According to r²SCAN, orthorhombic MgNbPt2 (space group Cmmm) has an electronic density of states near the Fermi level (within about 0.4 eV) of 0.389 states/eV per atom and a highest zone-center phonon frequency of the computed cell of 323.5 cm⁻¹.